First-principles data

(010)-oriented SnGeSi$_{4}$ surface (space group Cm), H-terminated 8.0 Å slab
functional: HSE06
computed minimum direct band gap: 1.913 eV

In$_{2}$SeS (space group P6$_{3}$mc), 2D form, 3-layer slab
functional: LDA
computed minimum direct band gap: 0.811 eV

(010)-oriented In$_{2}$Ga$_{3}$P$_{2}$As$_{3}$ surface (space group Imm2), thickness t = 8.1 Å
functional: LAK
computed minimum direct band gap: 1.496 eV

rutile SnO$_{2}$
functional: PBE0@PBE
computed minimum direct band gap: 3.540 eV
experiment: band gap = 3.5 eV (approximate)

delafossite AgAlO$_{2}$ (space group R-3m)
functional: r2SCAN
computed minimum direct band gap: 3.380 eV

MgO (space group Fm-3m), (001) surface, 6.4 Å film
functional: HSE06
computed minimum direct band gap: 4.803 eV
experiment: bulk MgO (Fm-3m): band gap = 7.7 eV (direct, optical)

(100)-oriented InGaAlN$_{3}$ surface (space group P2$_{1}$), thickness t = 4.9 Å
functional: HSE06@PBE
computed minimum direct band gap: 1.935 eV

PbZrBr$_{6}$ (space group P312), 2D form, 1 monolayer
functional: LDA
computed minimum direct band gap: 2.649 eV

YScInN$_{3}$ (space group Imm2)
functional: optB88-vdW
computed minimum direct band gap: 1.573 eV

scheelite HfGeO$_{4}$
functional: HSE06@PBE
computed minimum direct band gap: 5.812 eV

anatase HfO2 (space group I41/amd), (001) surface, 13.1 Å film
functional: HSE06@PBE
computed minimum direct band gap: 5.616 eV
experiment: bulk HfO2 (phase not stated): smallest direct gap = 5.9 eV

(001)-oriented rock salt ZnO surface, thickness t = 17.1 Å
functional: PBE
computed minimum direct band gap: 2.283 eV
experiment: bulk ZnO (wurtzite, P63mc): band gap = 3.35 eV (300 K, direct)